Computed values

formula & symmetry & theory & remark & K$_0$ [GPa] \\
\hline
Rb$_3$KNa$_2$Li$_2$Te$_4$ & Fmm2, no. 42 & PET-OMat-S (machine-learned potential) & - & 17 \\
Ti4MnCo5 & P4/mmm & PBEsol & - & 185 \\
SbH$_4$Br & P4/nmm, no. 129 & r²SCAN+D3(BJ) & - & 20 \\
Zr$_3$Au$_2$In & P4/mmm, no. 123 & PET-OMAD-S (machine-learned potential) & - & 116 \\
Zr$_4$C$_2$SbS & P$\bar{6}$m2, no. 187 & PET-OMat-S (machine-learned potential) & - & 142 \\
MgCu$_4$P$_2$ & P4$_2$/mnm, no. 136 & MACE-MPA-0 (machine-learned potential) & - & 104 \\
Be$_2$Si$_2$AsP$_3$ & C2, no. 5 & GAM & - & 88 \\
SrCaMg$_4$Al$_4$N$_8$ & P1, no. 1 & PET-OMAD-S (machine-learned potential) & - & 127 \\
Nb5Mo4Al & P4/mmm & PBEsol & - & 209 \\
Cd$_4$Zn$_6$Se$_3$STe$_6$ & Cm, no. 8 & PET-MAD-S 1.6+D3(BJ) (machine-learned potential) & - & 49 \\
KNa2YCl6 & R-3 & PET-MAD-S 1.6+D3(BJ) (machine-learned potential) & - & 21 \\
Tl$_4$SSe & C2/m, no. 12 & PET-OMat-S (machine-learned potential) & - & 10 \\
PtAl3InGa & I212121 & r2SCAN & - & 96 \\
MnFe$_2$Ge & I4/mmm, no. 139 & PBEsol & - & 244 \\
Fe$_4$RuCo$_4$Ni & Pm, no. 6 & MACE-MPA-0 (machine-learned potential) & - & 189 \\
MgCdTeSe & Cc, no. 9 & r2SCAN & - & 44 \\
PdPtPTe$_3$ & C2/m, no. 12 & MACE-MPA-0 (machine-learned potential) & - & 42 \\
CdBe$_2$Se$_2$S & Cc, no. 9 & PET-OMAD-S (machine-learned potential) & - & 69 \\
Mg$_3$La$_3$Cu$_3$As$_5$P & P31m, no. 157 & PET-MAD-S 1.6 (machine-learned potential) & - & 67 \\
Zr$_2$TiMoZn$_2$ & Cmmm, no. 65 & PBEsol & - & 131 \\
TlHgInBr5Cl & P1 & r2SCAN & - & 14 \\
Ag$_2$CdSiSe$_2$Te$_2$ & C2, no. 5 & PBEsol & - & 49 \\
Lu5Sc3C6 & P1 & HSE06 & - & 104 \\
Pb$_2$RuBiO$_6$ & P2$_1$/c, no. 14 & SevenNet-l3i5 (machine-learned potential) & not the ground state & 119 \\
Cd$_6$Zn$_4$Se$_2$Te$_5$S$_3$ & Pm, no. 6 & MACE-MPA-0 (machine-learned potential) & - & 41 \\
Ba$_3$ScTi$_2$O$_9$ & P$\bar{3}$m1, no. 164 & PBEsol & - & 155 \\
W5Ta3Mo & Imm2 & MACE-MPA-0 (machine-learned potential) & - & 327 \\
PbGe4 & Imm2 & PET-OMAD-S (machine-learned potential) & - & 51 \\
Rh$_3$CuZn$_2$ & Cmmm, no. 65 & PBEsol & - & 207 \\
Ti$_6$CSb$_2$ & Fm$\bar{3}$m, no. 225 & PET-OMat-S (machine-learned potential) & - & 128 \\
Ba$_2$CuAsO & P2$_1$/m, no. 11 & r2SCAN & - & 54 \\
HfAgAu$_7$ & Fmm2, no. 42 & MACE-MPA-0 (machine-learned potential) & - & 121 \\